DFT results

Compound; Symmetry; Case; Method; Energy released on reaction with solid S (RPA) [eV per S atom]
nickeline (nickel arsenide); P63/mmc; reaction: uptake_S; the RPA on a reaction (on r2SCAN's orbitals); 0.51
Ga3Co; P42/mnm; -; the RPA on a reaction (on r2SCAN's orbitals); 1.39
nickel monophosphide; Pbca; reaction: uptake_S; the RPA on a reaction (on r2SCAN's orbitals); 0.46
NiTe2; Pnnm; reaction: uptake_S; the RPA on a reaction (on r2SCAN's orbitals); 0.28